Calculated properties

Sr2GeO4 [Fddd], holes
functional: r²SCAN+SOC
Seebeck coefficient at 600 K (doping 1e+18 per cm³): 784 μV/K
Seebeck coefficient at 600 K (doping 1e+19 per cm³): 585 μV/K
Seebeck coefficient at 600 K (doping 1e+20 per cm³): 387 μV/K
Seebeck coefficient at 600 K (doping 1e+21 per cm³): 188 μV/K

tetragonal CdZn4Se5 [I-4m2], electron transport
functional: r²SCAN+SOC
Seebeck coefficient at 600 K (doping 1e+18 per cm³): -317 μV/K
Seebeck coefficient at 600 K (doping 1e+19 per cm³): -141 μV/K
Seebeck coefficient at 600 K (doping 1e+20 per cm³): -42 μV/K

hexagonal LiMg(NH3)2(BH4)3 [P63/m], electron transport
functional: r²SCAN+SOC
Seebeck coefficient at 600 K (doping 1e+18 per cm³): -571 μV/K
Seebeck coefficient at 600 K (doping 1e+19 per cm³): -374 μV/K
Seebeck coefficient at 600 K (doping 1e+20 per cm³): -193 μV/K
Seebeck coefficient at 600 K (doping 1e+21 per cm³): -82 μV/K

Ag3PS4 [P-43n], holes
functional: r²SCAN+SOC
remark: The undoped crystal's own electrons and holes change the coefficient by 10 μV/K or more up to 10¹⁸ per cm³ at 900 K, and the second set's often at heavier doping and lower temperature too. Those values hang on the gap, and on giving electrons and holes the same relaxation time. r2SCAN usually makes a gap too narrow. HSE06 gives these bands a gap of 1.86 eV
Seebeck coefficient at 600 K (doping 1e+18 per cm³): 717 μV/K
Seebeck coefficient at 600 K (doping 1e+19 per cm³): 518 μV/K
Seebeck coefficient at 600 K (doping 1e+20 per cm³): 322 μV/K
Seebeck coefficient at 600 K (doping 1e+21 per cm³): 139 μV/K

monoclinic Ca2Nb2O7 [C2/m], electron transport
functional: HSE06+SOC
Seebeck coefficient at 600 K (doping 1e+18 per cm³): -781 μV/K
Seebeck coefficient at 600 K (doping 1e+19 per cm³): -583 μV/K
Seebeck coefficient at 600 K (doping 1e+20 per cm³): -384 μV/K
Seebeck coefficient at 600 K (doping 1e+21 per cm³): -183 μV/K

tetragonal SrV2F12 [P-4m2], electron transport
functional: r²SCAN+SOC
remark: The electrons are so heavy that they may hop rather than move in bands, which the calculation assumes
Seebeck coefficient at 600 K (doping 1e+18 per cm³): -820 μV/K
Seebeck coefficient at 600 K (doping 1e+19 per cm³): -622 μV/K
Seebeck coefficient at 600 K (doping 1e+20 per cm³): -424 μV/K
Seebeck coefficient at 600 K (doping 1e+21 per cm³): -228 μV/K

trigonal SbB2O4F [P32], electron transport
functional: r²SCAN+SOC
Seebeck coefficient at 600 K (doping 1e+18 per cm³): -742 μV/K
Seebeck coefficient at 600 K (doping 1e+19 per cm³): -544 μV/K
Seebeck coefficient at 600 K (doping 1e+20 per cm³): -346 μV/K
Seebeck coefficient at 600 K (doping 1e+21 per cm³): -152 μV/K

tetragonal AgMg2InTe4 [I-42m], electron transport
functional: HSE06+SOC
Seebeck coefficient at 600 K (doping 1e+18 per cm³): -366 μV/K
Seebeck coefficient at 600 K (doping 1e+19 per cm³): -189 μV/K
Seebeck coefficient at 600 K (doping 1e+20 per cm³): -105 μV/K

orthorhombic LiLa4CuO8 [Cmmm], electron transport
functional: r²SCAN+SOC
remark: The undoped crystal's own electrons and holes change the coefficient by 10 μV/K or more up to 10¹⁸ per cm³ at 900 K, and the second set's often at heavier doping and lower temperature too. Those values hang on the gap, and on giving electrons and holes the same relaxation time. r2SCAN usually makes a gap too narrow. HSE06 gives these bands a gap of 2.64 eV
Seebeck coefficient at 600 K (doping 1e+18 per cm³): -729 μV/K
Seebeck coefficient at 600 K (doping 1e+19 per cm³): -531 μV/K
Seebeck coefficient at 600 K (doping 1e+20 per cm³): -332 μV/K
Seebeck coefficient at 600 K (doping 1e+21 per cm³): -136 μV/K

chalcopyrite AgGaSe2, p-type carriers
functional: r²SCAN+SOC
remark: The undoped crystal's own electrons and holes change the coefficient by 10 μV/K or more up to 10¹⁸ per cm³ at 900 K, and the second set's often at heavier doping and lower temperature too. Those values hang on the gap, and on giving electrons and holes the same relaxation time. r2SCAN usually makes a gap too narrow. HSE06 gives these bands a gap of 1.41 eV
Seebeck coefficient at 600 K (doping 1e+18 per cm³): 602 μV/K
Seebeck coefficient at 600 K (doping 1e+19 per cm³): 407 μV/K
Seebeck coefficient at 600 K (doping 1e+20 per cm³): 235 μV/K
Seebeck coefficient at 600 K (doping 1e+21 per cm³): 112 μV/K

Ta3B2 [P4/mbm], electrons
functional: r²SCAN+SOC
remark: The undoped crystal's own electrons and holes change the coefficient by 10 μV/K or more up to 10²¹ per cm³ at 300 K, up to 10²¹ at 600 K and up to 10²¹ at 900 K, and the second set's often at heavier doping and lower temperature too. Those values, of which some even have their sign reversed, hang on the overlap, and on giving electrons and holes the same relaxation time. r2SCAN can close a real gap
Seebeck coefficient at 600 K (doping 1e+18 per cm³): 10 μV/K
Seebeck coefficient at 600 K (doping 1e+19 per cm³): 10 μV/K
Seebeck coefficient at 600 K (doping 1e+20 per cm³): 10 μV/K
Seebeck coefficient at 600 K (doping 1e+21 per cm³): 12 μV/K

tetragonal Sc2VO4(AsO4) [I-4m2], electron transport
functional: r²SCAN+SOC
Seebeck coefficient at 600 K (doping 1e+18 per cm³): -671 μV/K
Seebeck coefficient at 600 K (doping 1e+19 per cm³): -473 μV/K
Seebeck coefficient at 600 K (doping 1e+20 per cm³): -279 μV/K
Seebeck coefficient at 600 K (doping 1e+21 per cm³): -116 μV/K

orthorhombic LiSr2Si3 [Fddd], p-type carriers
functional: r²SCAN+SOC
remark: The undoped crystal's own electrons and holes change the coefficient by 10 μV/K or more up to 10²⁰ per cm³ at 300 K, up to 10²⁰ at 600 K and up to 10²¹ at 900 K, and the second set's often at heavier doping and lower temperature too. Those values, of which some even have their sign reversed, hang on the gap, and on giving electrons and holes the same relaxation time. r2SCAN usually makes a gap too narrow. HSE06 gives these bands no gap
Seebeck coefficient at 600 K (doping 1e+18 per cm³): -20 μV/K
Seebeck coefficient at 600 K (doping 1e+19 per cm³): -15 μV/K
Seebeck coefficient at 600 K (doping 1e+20 per cm³): 36 μV/K
Seebeck coefficient at 600 K (doping 1e+21 per cm³): 66 μV/K

monoclinic HfZr2Ni3PdAs4 [Pm], electron transport
functional: r²SCAN+SOC
remark: The undoped crystal's own electrons and holes change the coefficient by 10 μV/K or more up to 10²¹ per cm³ at 300 K, up to 10²¹ at 600 K and up to 10²¹ at 900 K, and the second set's often at heavier doping and lower temperature too. Those values hang on the overlap, and on giving electrons and holes the same relaxation time. r2SCAN can close a real gap. HSE06 gives these bands no gap
Seebeck coefficient at 600 K (doping 1e+18 per cm³): -9 μV/K
Seebeck coefficient at 600 K (doping 1e+19 per cm³): -10 μV/K
Seebeck coefficient at 600 K (doping 1e+20 per cm³): -13 μV/K
Seebeck coefficient at 600 K (doping 1e+21 per cm³): -40 μV/K

triclinic MgAl2Te3Se [P1], electron transport
functional: HSE06+SOC
Seebeck coefficient at 600 K (doping 1e+18 per cm³): -525 μV/K
Seebeck coefficient at 600 K (doping 1e+19 per cm³): -333 μV/K
Seebeck coefficient at 600 K (doping 1e+20 per cm³): -183 μV/K
Seebeck coefficient at 600 K (doping 1e+21 per cm³): -86 μV/K

tetragonal BaMgO2 [P4/nmm], p-type carriers
functional: HSE06+SOC
Seebeck coefficient at 600 K (doping 1e+18 per cm³): 830 μV/K
Seebeck coefficient at 600 K (doping 1e+19 per cm³): 631 μV/K
Seebeck coefficient at 600 K (doping 1e+20 per cm³): 433 μV/K
Seebeck coefficient at 600 K (doping 1e+21 per cm³): 234 μV/K

BaB2Se6 [Cmce], electrons
functional: r²SCAN+SOC
Seebeck coefficient at 600 K (doping 1e+18 per cm³): -701 μV/K
Seebeck coefficient at 600 K (doping 1e+19 per cm³): -503 μV/K
Seebeck coefficient at 600 K (doping 1e+20 per cm³): -306 μV/K
Seebeck coefficient at 600 K (doping 1e+21 per cm³): -124 μV/K

tetragonal CaCuSF [P4/nmm], electron transport
functional: r²SCAN+SOC
Seebeck coefficient at 600 K (doping 1e+18 per cm³): -466 μV/K
Seebeck coefficient at 600 K (doping 1e+19 per cm³): -271 μV/K
Seebeck coefficient at 600 K (doping 1e+20 per cm³): -107 μV/K

monoclinic Pb(SeO3)2 [P21/c], p-type carriers
functional: r²SCAN+SOC
Seebeck coefficient at 600 K (doping 1e+18 per cm³): 712 μV/K
Seebeck coefficient at 600 K (doping 1e+19 per cm³): 514 μV/K
Seebeck coefficient at 600 K (doping 1e+20 per cm³): 317 μV/K
Seebeck coefficient at 600 K (doping 1e+21 per cm³): 135 μV/K

AgInTeSe [Cc], electrons
functional: r²SCAN+SOC
remark: The undoped crystal's own electrons and holes change the coefficient by 10 μV/K or more up to 10¹⁸ per cm³ at 900 K, and the second set's often at heavier doping and lower temperature too. Those values hang on the gap, and on giving electrons and holes the same relaxation time. r2SCAN usually makes a gap too narrow. HSE06 gives these bands a gap of 0.81 eV
Seebeck coefficient at 600 K (doping 1e+18 per cm³): -245 μV/K
Seebeck coefficient at 600 K (doping 1e+19 per cm³): -104 μV/K

Cu2ZnSnSe4 [I-42m], electrons
functional: HSE06+SOC
Seebeck coefficient at 600 K (doping 1e+18 per cm³): -295 μV/K
Seebeck coefficient at 600 K (doping 1e+19 per cm³): -137 μV/K
Seebeck coefficient at 600 K (doping 1e+20 per cm³): -93 μV/K

cubic antiperovskite K3AuO, electron transport
functional: r²SCAN+SOC
remark: The undoped crystal's own electrons and holes change the coefficient by 10 μV/K or more up to 10¹⁸ per cm³ at 600 K and up to 10¹⁹ at 900 K, and the second set's often at heavier doping and lower temperature too. Those values hang on the gap, and on giving electrons and holes the same relaxation time. r2SCAN usually makes a gap too narrow. HSE06 gives these bands a gap of 1.39 eV
Seebeck coefficient at 600 K (doping 1e+18 per cm³): -465 μV/K
Seebeck coefficient at 600 K (doping 1e+19 per cm³): -374 μV/K
Seebeck coefficient at 600 K (doping 1e+20 per cm³): -191 μV/K
Seebeck coefficient at 600 K (doping 1e+21 per cm³): -64 μV/K

orthorhombic MgZn2S3 [Cmc21], p-type carriers
functional: r²SCAN+SOC
Seebeck coefficient at 600 K (doping 1e+18 per cm³): 707 μV/K
Seebeck coefficient at 600 K (doping 1e+19 per cm³): 509 μV/K
Seebeck coefficient at 600 K (doping 1e+20 per cm³): 314 μV/K
Seebeck coefficient at 600 K (doping 1e+21 per cm³): 139 μV/K

hexagonal ErAgSi [P-62m], p-type carriers
functional: r²SCAN+SOC
remark: The undoped crystal's own electrons and holes change the coefficient by 10 μV/K or more up to 10²¹ per cm³ at 300 K, up to 10²¹ at 600 K and up to 10²¹ at 900 K, and the second set's often at heavier doping and lower temperature too. Those values, of which some even have their sign reversed, hang on the overlap, and on giving electrons and holes the same relaxation time. r2SCAN can close a real gap. In the DFT code and without spin-orbit coupling, HSE06 gives these bands no gap
Seebeck coefficient at 600 K (doping 1e+18 per cm³): -15 μV/K
Seebeck coefficient at 600 K (doping 1e+19 per cm³): -14 μV/K
Seebeck coefficient at 600 K (doping 1e+20 per cm³): -10 μV/K
Seebeck coefficient at 600 K (doping 1e+21 per cm³): 44 μV/K

MgSc2S4 [Fd-3m], holes
functional: HSE06+SOC
Seebeck coefficient at 600 K (doping 1e+18 per cm³): 677 μV/K
Seebeck coefficient at 600 K (doping 1e+19 per cm³): 479 μV/K
Seebeck coefficient at 600 K (doping 1e+20 per cm³): 287 μV/K
Seebeck coefficient at 600 K (doping 1e+21 per cm³): 125 μV/K

NASICON-type SrZr4(PO4)6, electron transport
functional: HSE06+SOC
remark: The electrons are so heavy that they may hop rather than move in bands, which the calculation assumes
Seebeck coefficient at 600 K (doping 1e+18 per cm³): -763 μV/K
Seebeck coefficient at 600 K (doping 1e+19 per cm³): -564 μV/K
Seebeck coefficient at 600 K (doping 1e+20 per cm³): -366 μV/K
Seebeck coefficient at 600 K (doping 1e+21 per cm³): -165 μV/K

As2S5 [C2/c], holes
functional: HSE06+SOC
Seebeck coefficient at 600 K (doping 1e+18 per cm³): 712 μV/K
Seebeck coefficient at 600 K (doping 1e+19 per cm³): 514 μV/K
Seebeck coefficient at 600 K (doping 1e+20 per cm³): 318 μV/K
Seebeck coefficient at 600 K (doping 1e+21 per cm³): 139 μV/K

PbZrO3 [R-3c], holes
functional: HSE06+SOC
Seebeck coefficient at 600 K (doping 1e+18 per cm³): 648 μV/K
Seebeck coefficient at 600 K (doping 1e+19 per cm³): 450 μV/K
Seebeck coefficient at 600 K (doping 1e+20 per cm³): 258 μV/K
Seebeck coefficient at 600 K (doping 1e+21 per cm³): 100 μV/K

tetragonal Mg4Te3Se [P-4m2], p-type carriers
functional: r²SCAN+SOC
Seebeck coefficient at 600 K (doping 1e+18 per cm³): 647 μV/K
Seebeck coefficient at 600 K (doping 1e+19 per cm³): 451 μV/K
Seebeck coefficient at 600 K (doping 1e+20 per cm³): 265 μV/K
Seebeck coefficient at 600 K (doping 1e+21 per cm³): 115 μV/K

Rb2Sn2O3 [R-3m], electrons
functional: HSE06+SOC
Seebeck coefficient at 600 K (doping 1e+18 per cm³): -490 μV/K
Seebeck coefficient at 600 K (doping 1e+19 per cm³): -299 μV/K
Seebeck coefficient at 600 K (doping 1e+20 per cm³): -149 μV/K
Seebeck coefficient at 600 K (doping 1e+21 per cm³): -56 μV/K

CsSmO2 [P63/mmc], electrons
functional: r²SCAN+SOC
Seebeck coefficient at 600 K (doping 1e+18 per cm³): -608 μV/K
Seebeck coefficient at 600 K (doping 1e+19 per cm³): -411 μV/K
Seebeck coefficient at 600 K (doping 1e+20 per cm³): -220 μV/K
Seebeck coefficient at 600 K (doping 1e+21 per cm³): -70 μV/K

Cd2Ge2As3P [C2], electrons
functional: HSE06+SOC
Seebeck coefficient at 600 K (doping 1e+18 per cm³): -238 μV/K
Seebeck coefficient at 600 K (doping 1e+19 per cm³): -91 μV/K